Simulation summary

LAK on r2SCAN geometries predicts that an O atom (bonded to 1 In and 3 Ga; 3.73 Å from the defect) at interstitial H (charge +1; as a hydroxyl; nearest metals Zn at 2.4 Å, Ga at 2.5 Å, Ga at 2.5 Å, In at 2.7 Å and In at 2.8 Å) in non-crystalline In–Ga–Zn oxide with [In]:[Ga]:[Zn] = 1:4:1 (remark: such values missed their lab check; a learned potential made the glass) has a quadrupole coupling C_Q of ¹⁷O of 2.81 MHz. r²SCAN gives an O atom (bonded to 1 In and 2 Ga; to 2 In and 2 Ga without the defect; 3.47 Å from the defect) at interstitial H (charge -1; as a hydroxyl; nearest metals In at 2.4 Å, In at 2.5 Å, In at 2.5 Å, In at 2.9 Å and Ga at 3.2 Å) in amorphous indium gallium oxide with an atomic In:Ga ratio of 2:1 (remark: such values missed their lab check; a learned potential made the glass; it may ionize in a larger cell; metals trap two of the electrons, and in HSE06 such forms are almost never as stable as charge +1; includes a lasting rearrangement of the glass) a quadrupole coupling C_Q of ¹⁷O of -4.22 MHz and a field-gradient asymmetry η of 0.87. r2SCAN with semicore states predicts that an O atom (bonded to 3 Ga at 1.85 to 1.88 Å) in amorphous In-Ga oxide (In:Ga = 1:2) (defect-free, quenched sample 8) (remark: such values missed their lab check; a learned potential made the glass) has a quadrupole coupling C_Q of ¹⁷O of 6.73 MHz. r²SCAN predicts that an O atom (bonded to 4 In; 3.08 Å from the defect) at interstitial H (charge +1; as a hydroxyl; nearest metals In at 2.6 Å, Ga at 2.7 Å, In at 2.7 Å, In at 2.8 Å and In at 2.8 Å) in non-crystalline In–Ga–Zn oxide with [In]:[Ga]:[Zn] = 3:1:1 (remark: such values missed their lab check; a learned potential made the glass; the sign means little, as η is near 1) has a quadrupole coupling C_Q of ¹⁷O of 1.30 MHz and a field-gradient asymmetry η of 0.91. r²SCAN predicts that an O atom (bonded to 3 Ga; 3.11 Å from the defect) at an O vacancy holding one H (charge +1; as H on metal; the missing O was bonded to 3 Ga; nearest metals Ga at 1.9 Å, Ga at 2.2 Å, Ga at 2.6 Å, Ga at 2.7 Å and Ga at 2.9 Å) in amorphous Ga2O3 (remark: such values missed their lab check; a learned potential made the glass) has a quadrupole coupling C_Q of ¹⁷O of 5.17 MHz and a field-gradient asymmetry η of 0.68. LAK on r2SCAN geometries gives an O atom (bonded to 2 In and 1 Ga at 1.84 to 2.21 Å) in amorphous indium gallium oxide with an atomic In:Ga ratio of 3:1 (undefected host, quenched structure no. 5) (remark: such values missed their lab check; a learned potential made the glass) a quadrupole coupling C_Q of ¹⁷O of 3.88 MHz. LAK on r2SCAN geometries predicts that an O atom (bonded to 1 In, 1 Ga and 2 Zn; 3.45 Å from the defect) at an O vacancy (charge 0; the missing O was bonded to 2 In and 1 Zn; nearest metals In at 1.7 Å, In at 2.2 Å, Zn at 2.4 Å, In at 3.0 Å and In at 3.1 Å) in non-crystalline In–Ga–Zn oxide with [In]:[Ga]:[Zn] = 2:1:3 (remark: such values missed their lab check; a learned potential made the glass) has a quadrupole coupling C_Q of ¹⁷O of 2.30 MHz. LAK on r2SCAN geometries gives an O atom (bonded to 1 Ga and 2 Zn; 2.74 Å from the defect) at an O vacancy holding one H (charge +1; as H on metal; the missing O was bonded to 2 Ga and 1 Zn; nearest metals Ga at 1.6 Å, Ga at 2.0 Å, Zn at 2.5 Å, Zn at 3.1 Å and Zn at 3.3 Å) in amorphous gallium zinc oxide with an atomic Ga:Zn ratio of 1:1 (remark: such values missed their lab check; a learned potential made the glass) a quadrupole coupling C_Q of ¹⁷O of 5.00 MHz. HSE06 on r2SCAN geometries predicts that an O atom (bonded to 3 Ga; 3.51 Å from the defect) at an O vacancy (charge 0; the missing O was bonded to 3 Ga; nearest metals Ga at 1.4 Å, Ga at 1.9 Å, Ga at 2.7 Å, Zn at 3.2 Å and Ga at 3.5 Å) in amorphous gallium zinc oxide with an atomic Ga:Zn ratio of 2:1 (remark: such values missed their lab check; a learned potential made the glass) has a quadrupole coupling C_Q of ¹⁷O of 4.30 MHz. r²SCAN gives an O atom (bonded to 2 In and 1 Zn; to 2 In and 2 Zn without the defect; 2.73 Å from the defect) at an O vacancy holding one H (charge -1; as H on metal; the missing O was bonded to 1 In, 1 Ga and 1 Zn; nearest metals Zn at 1.5 Å, In at 2.1 Å, Ga at 2.5 Å, Zn at 3.3 Å and Zn at 3.4 Å) in non-crystalline In–Ga–Zn oxide with [In]:[Ga]:[Zn] = 5:1:3 (remark: such values missed their lab check; a learned potential made the glass; it may ionize in a larger cell; metals trap two of the electrons, and in HSE06 such forms are almost never as stable as charge +1) a quadrupole coupling C_Q of ¹⁷O of 5.85 MHz and a field-gradient asymmetry η of 0.44. LAK on r2SCAN geometries predicts that an O atom (bonded to 3 In and 1 Zn at 2.05 to 2.18 Å) in amorphous In-Zn oxide (In:Zn = 2:1) (defect-free, quenched sample 8) (remark: such values missed their lab check; a learned potential made the glass) has a quadrupole coupling C_Q of ¹⁷O of -1.13 MHz. HSE06 on r2SCAN geometries gives an O atom (bonded to 2 In and 2 Ga; 2.42 Å from the defect) at an O vacancy (charge +2; the missing O was bonded to 2 Ga and 2 Zn; nearest metals Ga at 2.1 Å, Zn at 2.2 Å, Zn at 2.5 Å, Ga at 2.6 Å and Ga at 3.4 Å) in amorphous In-Ga-Zn oxide (In:Ga:Zn = 1:2:1) (remark: such values missed their lab check; a learned potential made the glass) a quadrupole coupling C_Q of ¹⁷O of -3.58 MHz. r²SCAN gives an O atom (bonded to 1 In, 1 Ga and 1 Zn; 3.34 Å from the defect) at an O vacancy holding one H (charge -1; as H on metal; the missing O was bonded to 1 Ga and 3 Zn; nearest metals Ga at 1.8 Å, Zn at 2.0 Å, Zn at 2.0 Å, Zn at 2.6 Å and In at 3.3 Å) in non-crystalline In–Ga–Zn oxide with [In]:[Ga]:[Zn] = 1:3:6 (remark: such values missed their lab check; a learned potential made the glass; it may ionize in a larger cell; metals trap two of the electrons, and in HSE06 such forms are almost never as stable as charge +1) a quadrupole coupling C_Q of ¹⁷O of 4.09 MHz and a field-gradient asymmetry η of 0.25. r²SCAN gives an O atom (bonded to 1 In and 3 Zn; 3.53 Å from the defect) (the higher in coupling of 2 such) at an O vacancy holding one H (charge +1; as H on metal; the missing O was bonded to 4 Zn; nearest metals Zn at 1.9 Å, Zn at 1.9 Å, Zn at 2.4 Å, Zn at 3.1 Å and Zn at 3.2 Å) in amorphous indium zinc oxide with an atomic In:Zn ratio of 1:2 (remark: such values missed their lab check; a learned potential made the glass) a quadrupole coupling C_Q of ¹⁷O of 2.81 MHz and a field-gradient asymmetry η of 0.53. r²SCAN predicts that an O atom (bonded to 2 Ga and 1 Zn; 3.34 Å from the defect) at an O vacancy holding one H (charge -1; as H on metal; the missing O was bonded to 2 In and 1 Zn; nearest metals In at 1.5 Å, In at 1.8 Å, Zn at 2.1 Å, Ga at 3.3 Å and Zn at 3.5 Å) in a-InGaZnO$_{4}$ at a low density of 5.24 g/cm³ (remark: such values missed their lab check; a learned potential made the glass; it may ionize in a larger cell; metals trap two of the electrons, and in HSE06 such forms are almost never as stable as charge +1) has a quadrupole coupling C_Q of ¹⁷O of 4.93 MHz and a field-gradient asymmetry η of 0.80. r²SCAN gives an O atom (bonded to 4 Zn; 3.99 Å from the defect) at interstitial H (charge -1; as H on metal; nearest metals Zn at 1.6 Å, Zn at 1.7 Å, Ga at 2.5 Å, Zn at 2.9 Å and Zn at 2.9 Å) in amorphous gallium zinc oxide with an atomic Ga:Zn ratio of 1:2 (remark: such values missed their lab check; a learned potential made the glass; usually not the lowest form at this charge; includes a lasting rearrangement of the glass) a quadrupole coupling C_Q of ¹⁷O of 2.51 MHz and a field-gradient asymmetry η of 0.40. r²SCAN gives an O atom (bonded to 2 In and 1 Ga; 2.98 Å from the defect) at an O vacancy with one H 3.0 Å away (charge +1; as H on metal; the missing O was bonded to 2 In and 2 Ga; the metals nearest to the vacant site are In at 2.2 Å, Ga at 2.4 Å, Ga at 2.4 Å, In at 2.8 Å and Ga at 3.4 Å) in amorphous In-Ga oxide (In:Ga = 1:1) (remark: such values missed their lab check; a learned potential made the glass) a quadrupole coupling C_Q of ¹⁷O of -4.64 MHz and a field-gradient asymmetry η of 0.83. LAK on r2SCAN geometries predicts that an O atom (neighbours Ga at 1.83 Å (which has 3 O), Ga at 1.85 Å (4 O), Ga at 1.87 Å (5 O); 2.45 Å from the defect) at interstitial H (charge -1; as H on metal; nearest metals Ga at 1.6 Å, Ga at 2.3 Å, Ga at 2.5 Å, Ga at 2.7 Å and Ga at 3.0 Å) in amorphous In-Ga-Zn oxide (In:Ga:Zn = 2:3:1) (remark: such values missed their lab check; a learned potential made the glass; usually not the lowest form at this charge) has a quadrupole coupling C_Q of ¹⁷O of 4.21 MHz and a field-gradient asymmetry η of 0.55. LAK on r2SCAN geometries gives an O atom (bonded to 2 In and 1 Ga at 1.83 to 2.22 Å) in non-crystalline In–Ga–Zn oxide with [In]:[Ga]:[Zn] = 3:2:1 (undefected host, quenched structure no. 3) (remark: such values missed their lab check; a learned potential made the glass) a quadrupole coupling C_Q of ¹⁷O of 3.90 MHz. r²SCAN gives an O atom (of a hydroxyl; neighbours In at 2.12 Å (which has 6 O), In at 2.17 Å (5 O); H at 0.970 Å; 0.97 Å from the defect) at interstitial H (charge -1; as a hydroxyl; nearest metals In at 2.6 Å, In at 2.6 Å, Zn at 2.8 Å, In at 2.9 Å and Zn at 3.1 Å) in non-crystalline In–Ga–Zn oxide with [In]:[Ga]:[Zn] = 2:1:2 (remark: such values missed their lab check; a learned potential made the glass; it may ionize in a larger cell; metals trap two of the electrons, and in HSE06 such forms are almost never as stable as charge +1) a quadrupole coupling C_Q of ¹⁷O of -6.58 MHz and a field-gradient asymmetry η of 0.65. HSE06 on r2SCAN geometries gives an O atom (bonded to 3 Ga; to 4 Ga without the defect; 2.92 Å from the defect) at an O vacancy (charge 0; the missing O was bonded to 3 Ga; nearest metals Ga at 1.4 Å, Ga at 1.7 Å, Ga at 2.1 Å, Ga at 3.1 Å and Ga at 3.6 Å) in amorphous In-Ga oxide (In:Ga = 1:5) (remark: such values missed their lab check; a learned potential made the glass) a quadrupole coupling C_Q of ¹⁷O of 5.33 MHz. LAK on r2SCAN geometries predicts that an O atom (bonded to 2 In and 1 Ga at 1.87 to 2.16 Å) in non-crystalline In–Ga–Zn oxide with [In]:[Ga]:[Zn] = 1:1:2 (undefected host, quenched structure no. 8) (remark: such values missed their lab check; a learned potential made the glass) has a quadrupole coupling C_Q of ¹⁷O of 4.77 MHz. LAK on r2SCAN geometries predicts that an O atom (bonded to 3 In at 2.10 to 2.12 Å) in amorphous indium zinc oxide with an atomic In:Zn ratio of 5:1 (undefected host, quenched structure no. 6) (remark: such values missed their lab check; a learned potential made the glass) has a quadrupole coupling C_Q of ¹⁷O of 4.44 MHz. LAK on r2SCAN geometries predicts that an O atom (bonded to 2 Ga and 1 Zn; 2.87 Å from the defect) at an O vacancy holding one H (charge -1; as H on metal; the missing O was bonded to 3 Ga; nearest metals Ga at 1.8 Å, Ga at 1.8 Å, Ga at 1.9 Å, Zn at 3.6 Å and Ga at 3.6 Å) in amorphous gallium zinc oxide with an atomic Ga:Zn ratio of 5:1 (remark: such values missed their lab check; a learned potential made the glass; metals trap two of the electrons) has a quadrupole coupling C_Q of ¹⁷O of 4.88 MHz.